Calculated properties

- Pnma Ni2Si(001)/P63/mmc K3Sb(10-11) interface: r2SCAN+rVV10 (remark: this method failed a lab check: work of separation) work of separation 1.19 J/m²
- Pn-3m SiC2N4(111) on P-3m1 SrMg2N2(0001): r2SCAN+rVV10 with HSE06 band edges valence offset (film less substrate) -2.41 eV, conduction offset (film less substrate) 0.211 eV
- spinel Sn2GeN4: r²SCAN net magnetic moment 0.0 μB per atom
- PtSi deposited on Si(110): r²SCAN interface energy 0.776 J/m²
- film of Au3Ru on a-Al2O3: r²SCAN (remark: a learned potential made the glass) work function of the parted electrode 5.06 eV, unrelaxed work of separation 0.579 J/m²
- Fm-3m RbCl(100)/I41/amd HfSiO4(110) heterostructure: r2SCAN+rVV10 with HSE06 band edges valence offset (film less substrate) 0.815 eV, conduction offset (film less substrate) -0.183 eV
- Pm-3n V3Sb(111)/Pnma Pt2Ge3(100) interface: r2SCAN+rVV10 work of separation 4.18 J/m², shortest distance across 2.42 Å, contact potential -0.795 eV
- Fm-3m BaSe(100) on P21/c Ag2SiS3(001): r2SCAN+rVV10 work of separation 0.748 J/m², shortest distance across 2.59 Å, interface dipole -1.81 eV
- P63mc InN(11-20)/Pm-3m BaSnO3(110) interface, lattice match 2: r2SCAN+rVV10 work of separation 1.49 J/m², shortest distance across 2.04 Å, interface dipole -0.00575 eV
- Fm-3m Xe(111)/P-3m1 BaMg2Sb2(0001) interface: r2SCAN+rVV10 work of separation 0.154 J/m², shortest distance across 3.71 Å, interface dipole -0.364 eV
- Fm-3m CaTe(100) on Ia-3 Lu2O3(100): r2SCAN+rVV10 work of separation 1.38 J/m², shortest distance across 2.18 Å, interface dipole 2.27 eV
- Ge2Si2O7 [C2/c]: r²SCAN calculated band gap 5.0 eV